Simulation summary

Formula; Space group; Case; Theory; Remark; Result
reaction SiH2(NH2)(g) + e⁻ → SiH2⁻(g) + NH2(g); -; -; B2GP-PLYP-D3(BJ)//ωB97X-D3(BJ); not checked against measurements; thermochemical threshold Eth(0 K) 2.47 eV
gas-phase dissociative electron attachment e⁻ + ZnH(NEt2) → Zn(NEt2) + H⁻; -; -; CCSD(T)//ωB97X-D3(BJ); not checked against measurements; thermochemical threshold Eth(0 K) 2.81 eV
bare Cu(111) surface; -; reaction HexSH → SH* + C6H13* (HexSH = hexanethiol), 0.88 nm² cell, gas at 10 Pa; transition-state theory on rev-vdW-DF2//r²SCAN+rVV10; "this method missed its lab check on sticking probabilities; crowded by its periodic images; with estimated vibrations"; log10[k(250 °C)/s⁻¹] for the adsorbed precursor state reacting 3.6
monoclinic HfO2; -; point defect Ta(Hf), charge +1, no free-carrier scattering, 1e20 defects/cm³, averaged over directions; r²SCAN + T-matrix and Boltzmann transport; "this method missed its lab check on dopants that give free carriers; the defect's scattering is probably a little low; the change in the bonds probably reaches beyond the atoms calculated; the host's anharmonic force constants fit less well than usual"; phonon thermal conductivity at 300 K with defect-induced force-constant changes but no mass difference 12.8 W/m·K
hexagonal AlN; P6_3mc; (10-10) cleavage through a layer of interstitial H, wurtzite structure, 3.24 H per nm² or 1 per 2 primitive cells of the plane, neutral cell, cut between atomic planes 1.79 Å apart, with Al and N outermost on both sides; r2SCAN meta-GGA; -; "unrelaxed separation energy at an opening displacement of 0.25 Å 0.544 J/m2; unrelaxed separation energy at an opening displacement of 0.45 Å 1.334 J/m2; unrelaxed separation energy at an opening displacement of 0.65 Å 2.145 J/m2; unrelaxed separation energy at an opening displacement of 0.9 Å 3.035 J/m2; unrelaxed separation energy at an opening displacement of 1.4 Å 4.245 J/m2; unrelaxed separation energy at an opening displacement of 2.2 Å 5.052 J/m2"
gaseous MoF3(NH2); -; name: amidotrifluoromolybdenum; ωB97M-V//ωB97X-D3(BJ); the singlet is spin-contaminated, so the true gap may differ much; electronic energy difference (singlet minus triplet) 0.17 eV
CH3NH2 adsorbed on Si-terminated ZrSi2(021) (axes c < a < b); -; -; optB88-vdW//rev-vdW-DF2; the same calculation in rev-vdW-DF2 missed its lab check on binding energies; "free energy of adsorption with harmonic vibrational contributions at 200 °C and 10 Pa 0.18 eV; free energy of adsorption with harmonic vibrational contributions at 300 °C and 10 Pa 0.42 eV; free energy of adsorption with harmonic vibrational contributions at 400 °C and 10 Pa 0.67 eV"
F–P bond cleavage in adsorbed PF on Rh(211), leaving F* and P*; -; -; harmonic transition-state theory on RPBE//rev-vdW-DF2; -; "log10 k_fwd (s⁻¹) at 200 °C 2.6; log10 k_fwd (s⁻¹) at 300 °C 4.4; log10 k_fwd (s⁻¹) at 400 °C 5.7; log₁₀(k_−1/s⁻¹), reverse step, per site with θ = 1 for each reacting adsorbate, T = 300 °C 4.1"